Ba2Ru3O8 in C2/m, monoclinic was studied in r²SCAN, where its crystal density equals 6.03 g cm⁻³, its energy relative to competing phases equals 67 meV per atom and its cohesive energy of the solid equals 5.30 eV atom⁻¹.
Within the study of a defect in HSE06 (with r2SCAN's lattice and size correction), Sn replacing Y in orthorhombic yttrium molybdate in Pbcn, orthorhombic is found to have an acceptor transition level of the defect above the valence band maximum (HSE06) of 4.08 eV, a min(E_T − E_V, E_C − E_T) for the deepest defect level in HSE06 of 1.49 eV and a Sn donor level below the conduction band minimum (HSE06) of 1.49 eV.
Within r2SCAN+rVV10, InTaSe2 in P-6m2, hexagonal is found to have a crystal density of 8.07 g cm⁻³, an energy relative to competing phases of -17 meV per atom, a cohesive energy of the solid of 4.84 eV atom⁻¹ and an electronic DOS g(E_F) of 0.36 per eV per atom.
Within a search for surface states (r2SCAN), kesterite Ag2ZnGeS4 (face: (1 1 0)) is found to have a calculated part of the energy gap E_g taken up by surface states of 0.00 eV, a calculated extent of occupied surface states into the band gap of 0.00 eV and a calculated energy depth to which empty surface states extend into the bandgap of 0.00 eV.
The (21-32) surface of CaAl5 in P6/mmm was studied in r2SCAN+rVV10, where its workfunction equals 4.0 eV.
Within an optimally tuned hybrid (PBE-based), Li3PaSe4 in P2/c, monoclinic is found to have a tuned fraction of short-range exact exchange of 34.1 % and a second central moment of the Wannier function used in the tuning procedure of 2.47 Å².
Ta2CSe2 in P3m1 was studied in vdW-DF-cx, where its magnetization M equals 0.0 μ_B/atom.
Within r²SCAN, YRhAg in Cmcm, orthorhombic is found to have a heat of formation of -0.5 eV atom⁻¹.
The (010) surface of LiB6C in Amm2 was studied in r2SCAN+rVV10, where its γ_surf equals 2.5 J/m^2.
Within HSE06, Mg2SnO4 in Pbam is found to have a calculated bandgap of 4.8 eV.
Within r²SCAN, ErCu4Be in R3m, rhombohedral is found to have an E_ads of H2O (r2SCAN) of -0.97 eV, an E_ads of NH3 (r2SCAN) of -1.04 eV and a ΔE_ad(H2O) − ΔE_ad(NH3) from DFT with r²SCAN of 0.069 eV.
LiNO2·H2O in P21/c, monoclinic was studied in QSGW with the vertex, where its fundamental gap from vertex-corrected quasiparticle self-consistent GW equals 8.41 eV and its smallest direct gap in vertex-corrected quasiparticle self-consistent GW equals 8.43 eV.
Within r2SCAN+U, the (31-1) surface of Ca2V3O8 in C2/m is found to have a H2O adsorption energy at a metal or metalloid cation site of -0.93 eV, a CO adsorption energy at a metal or metalloid cation site of -0.28 eV and an adsorption energy difference (CO minus H2O) at a metal or metalloid cation site of 0.65 eV.
Fe5Si in Immm, orthorhombic was studied in r²SCAN, where its magnetization M equals 2.0 μ_B/atom.
Within r²SCAN, Co2MnIn in Fm-3m, cubic is found to have a bulk elastic modulus of 127 GPa.
Within LDA, the (0 2 1) face of Sc6N5 in C2/m, monoclinic is found to have a γ_surf of 2.1 J/m^2.